Computed values

(10-10) Ba2SrS3 surface in P-3m1, thickness t = 11.4 Å by AM05 => electron affinity χ 1.57 eV